First-principles data

formula & symmetry & case & theory & remark & formation energy [eV] \\
\hline
TaMo₃Se₄Te₄ & P1, #1 & neutral Te self-interstitial, 24-atom host supercell, chemical potentials taken from the elemental phases & r²SCAN+rVV10 & doubtful: the cells may differ in a second way, such as a distortion that only some of them made, so their differences needn't come from the stated change & 2.50 \\
BaCu₂P₂ & P4/nmm, #129 & neutral interstitial H, 30-atom host supercell, chemical potentials taken from the elemental phases & HSE06 & doubtful: it includes the strain energy of another functional's geometry & 0.00 \\
Sr₃NbAl₂O₉ & P3̄m1, #164 & neutral Sr antisite on the Al site, 45-atom host supercell, chemical potentials taken from the elemental phases & PBEsol & - & 7.45 \\
HfSi₂O₆ & C2/c, #15 & neutral O-site vacancy (site 1 of 3), 36-atom host supercell, chemical potentials taken from the elemental phases & MACE-MPA-0 (machine-learned potential) & - & 6.32 \\
Pb₆Sn₂Se₃Te₅ & Amm2, #38 & neutral Te-site vacancy (site 4 of 4), 32-atom host supercell, chemical potentials taken from the elemental phases & optB86b-vdW & doubtful: it includes the strain energy of another functional's geometry & 2.10 \\
ScZr2InN & P4/mmm & neutral N vacancy, 30-atom cell, from the pure elements & MACE-MPA-0 (machine-learned potential) & - & 4.44 \\
Ca2Pd4InSb3 & P-4m2 & neutral In-on-Pd antisite (site 3 of 3), 30-atom cell, from the pure elements & PET-OMAD-S (machine-learned potential) & - & 1.55 \\
hafnium diantimonide & P4/nmm, #129 & neutral Hf-site vacancy, 24-atom cell, Sb-rich growth conditions & r2SCAN & - & 1.33 \\
Zr₅C₄N & C2/m, #12 & neutral Zr-site vacancy (site 1 of 3), 30-atom host supercell, chemical potentials taken from the elemental phases & HSE06 & doubtful: it includes the strain energy of another functional's geometry & 10.35 \\
La₂ScAg & P4mm, #99 & neutral Ag-site vacancy, 32-atom host supercell, chemical potentials taken from the elemental phases & HSE06 & doubtful: it includes the strain energy of another functional's geometry & 1.22 \\
La4CuZn & P4/mmm & neutral La-on-Zn antisite, 24-atom cell, from the pure elements & r2SCAN & - & 1.34 \\
SnGeSeTe & Pm, #6 & neutral Te antisite on the Sn site, 32-atom host supercell, chemical potentials taken from the elemental phases & HSE06 & doubtful: it includes the strain energy of another functional's geometry & 1.78 \\
CsVSe₃ & C222₁, #20 & neutral Cs-site vacancy, 40-atom host supercell, chemical potentials taken from the elemental phases & r2SCAN & - & 3.61 \\
Ti₅CN₄ & I4/mmm, #139 & neutral N-site vacancy (site 2 of 2), 50-atom host supercell, chemical potentials taken from the elemental phases & r2SCAN & - & 3.04 \\
WMo₇ & P4/mmm, #123 & neutral Mo antisite on the W site, 32-atom cell, W-rich growth conditions & r2SCAN & - & 0.02 \\
La₃ScNi₈ & Cm, #8 & neutral La-site vacancy (next to 4 La and 12 Ni), 36-atom host supercell, chemical potentials taken from the elemental phases & MACE-MPA-0 (machine-learned potential) & - & -0.15 \\
Cd₂STe & R3m, #160 & neutral interstitial Cu, 48-atom host supercell, chemical potentials taken from the elemental phases & LDA & doubtful: it includes the strain energy of another functional's geometry & 1.46 \\
Sc2NiZn3 & R-3m & neutral Sc-on-Zn antisite, 24-atom cell, from the pure elements & PET-OMat-S (machine-learned potential) & - & 0.70 \\
CaY₂Cu & P4/mmm, #123 & neutral Cu-site vacancy, 32-atom host supercell, chemical potentials taken from the elemental phases & r2SCAN & - & 1.22 \\
Ga6Al2NP7 & Cm & neutral Al interstitial, 48-atom cell, from the pure elements & HSE06 & doubtful: it includes the strain energy of another functional's geometry & 4.15 \\
La₃RhPt₂In₃ & P31m, #157 & neutral In self-interstitial, 27-atom host supercell, chemical potentials taken from the elemental phases & SOGGA & doubtful: it includes the strain energy of another functional's geometry & 1.56 \\
Sr2YRh4Sb3 & P-4m2 & neutral Sr vacancy, 30-atom cell, from the pure elements & MACE-MPA-0 (machine-learned potential) & - & 2.86 \\
Ga₈AsSb₇ & Amm2, #38 & neutral As self-interstitial, 32-atom host supercell, chemical potentials taken from the elemental phases & HSE06 & - & 2.59 \\
W₂SeTe₃ & P3̄m1, #164 & neutral interstitial H, 48-atom host supercell, chemical potentials taken from the elemental phases & HSE06 & doubtful: it includes the strain energy of another functional's geometry & 1.01 \\
HfZrCu₆ & Pmm2, #25 & neutral Zr-site vacancy, 32-atom host supercell, chemical potentials taken from the elemental phases & PBEsol & - & 2.73 \\
Sc3In2GaN6 & Amm2 & neutral N vacancy (site 6 of 6), 24-atom cell, from the pure elements & r2SCAN & - & 3.17 \\
Sr₂PdZn & R3m, #160 & neutral Pd antisite on the Zn site, 28-atom host supercell, chemical potentials taken from the elemental phases & PBEsol & - & -0.29 \\
SnSi₅C₂Ge₄ & P1, #1 & neutral Si-site vacancy (site 4 of 5), 24-atom host supercell, chemical potentials taken from the elemental phases & PET-OMat-S (machine-learned potential) & - & -0.39 \\
CaLaPt₂Ni₆B₂ & P6/mmm, #191 & neutral Ni antisite on the B site, 36-atom host supercell, chemical potentials taken from the elemental phases & r2SCAN & - & 3.15 \\
Lu₄B₃C₄ & P2/m, #10 & neutral Lu-site vacancy (5-fold site), 44-atom host supercell, chemical potentials taken from the elemental phases & r2SCAN & doubtful: it includes the strain energy of another functional's geometry & 5.64 \\
Cd3Hg4ZnTe8 & Pm & neutral Cd vacancy (site 3 of 3), 32-atom cell, from the pure elements & PET-MAD-S 1.6 (machine-learned potential) & - & 2.20 \\
MgIr₂In & P4/mmm, #123 & neutral In-site vacancy, 32-atom host supercell, chemical potentials taken from the elemental phases & HSE06 & doubtful: it includes the strain energy of another functional's geometry & 4.64 \\